According to GGA-PBEsol, migration of the Sn_Sc–v_Sc pair in cubic Sc₂O₃ [Ia3̄, No. 206] (path: the lowest for long-range travel, charge -2) (remark: a rival form or path lies close; not checked against measurements) has an activation volume for migration (positive when the barrier increases with pressure) of 1.7 Å3, a strain derivative of the migration barrier for biaxial strain in the (001) plane (tensile positive), minimum over orientations of -190 meV/%, a dE_m/dε for in-plane biaxial strain, (001) plane (ε > 0 in tension, max. over orientations) of 101 meV/%, a minimum strain derivative of the migration barrier over orientations, uniaxial stress along [110] (tensile strain positive) of -155 meV/% and a max. dE_m/dε over orientations (uniaxial stress ∥ [110], tensile ε > 0) of 63 meV/%.

At the r²SCAN level, Mn migration by the interstitial mechanism in alpha-Al2O3 [R-3c] (path: the lowest for long-range travel within one plane, charge +1) (remark: a change of spin could lower the barrier; a rival form or path lies close; not checked against measurements) shows an activation volume for migration (positive when the barrier increases with pressure) of 8.7 Å3.

At the r²SCAN level, migration of the S_O–v_O pair in alpha-BeO (path: the lowest for long-range travel within one plane, charge +2) (remark: a rival form or path lies close; not checked against measurements) shows an activation volume for migration (positive when the barrier increases with pressure) of 1.1 Å3, a strain derivative of the migration barrier for biaxial strain in the (001) plane (tensile positive) of 41 meV/%, a minimum strain derivative of the migration barrier over orientations, uniaxial stress along [100] (tensile strain positive) of -41 meV/% and a max. dE_m/dε over orientations (uniaxial stress ∥ [100], tensile ε > 0) of 110 meV/%.

At the r²SCAN level, migration of the Sn_Ga–v_Ga pair in 3C-GaP (path: the lowest for long-range travel, charge -2) (remark: a rival form or path lies close; not checked against measurements) shows an activation volume for migration (positive when the barrier increases with pressure) of 1.0 Å3, a strain derivative of the migration barrier for biaxial strain in the (001) plane (tensile positive), minimum over orientations of -72 meV/%, a dE_m/dε for in-plane biaxial strain, (001) plane (ε > 0 in tension, max. over orientations) of 89 meV/%, a minimum strain derivative of the migration barrier over orientations, uniaxial stress along [110] (tensile strain positive) of -37 meV/% and a max. dE_m/dε over orientations (uniaxial stress ∥ [110], tensile ε > 0) of 62 meV/%.

According to GGA-PBEsol, migration of the W_Co–v_Co pair in hcp Co [P6₃/mmc, No. 194] (path: the lowest for long-range travel) (remark: the same calculation in RPBE missed its lab check) has an activation volume for migration (positive when the barrier increases with pressure) of 1.1 Å3, a strain derivative of the migration barrier for biaxial strain in the (001) plane (tensile positive) of -20 meV/%, a minimum strain derivative of the migration barrier over orientations, uniaxial stress along [100] (tensile strain positive) of -45 meV/% and a max. dE_m/dε over orientations (uniaxial stress ∥ [100], tensile ε > 0) of 57 meV/%.

At the GGA-PBEsol level, migration of the Nb_Ag–v_Ag pair in fcc Ag (path: the lowest for long-range travel) (remark: a rival form or path lies close; this method missed its lab check) shows an activation volume for migration (positive when the barrier increases with pressure) of 1.8 Å3, a strain derivative of the migration barrier for biaxial strain in the (111) plane (tensile positive), minimum over orientations of -30 meV/%, a dE_m/dε for in-plane biaxial strain, (111) plane (ε > 0 in tension, max. over orientations) of 0 meV/%, a minimum strain derivative of the migration barrier over orientations, uniaxial stress along [100] (tensile strain positive) of -73 meV/% and a max. dE_m/dε over orientations (uniaxial stress ∥ [100], tensile ε > 0) of 34 meV/%.